{"compound": "clean Mo(100) surface after addition of 5.1 N/nm²", "system": "recoil ejection of Mo from the surface, kick along the outward normal to the Mo atom, which has 9 Mo-Mo and 2 Mo-N bonds to the surface and lies 0.44 Å below the highest atom, 0.79 nm² cell at 0 K, one trajectory after a recoil of 7.589 eV", "method": "r²SCAN molecular dynamics", "local moment μ_Mo (within atomic spheres, t = 188.15 fs) [Bohr magnetons]": 4.52, "local moment μ_Mo (within atomic spheres, t = 261.13 fs) [Bohr magnetons]": 4.55}